Calculated properties

When skippenite (Bi2Se2Te) (uniaxial strain ε = +1.2% along [0001]) is calculated with r2SCAN+D3(BJ), the electron effective mass is 0.15 mₑ.
We ran RS-DDH on ScHf2NbO8 (space group I-4m2, no. 119) and found that its computed E_gap is 4.63 eV.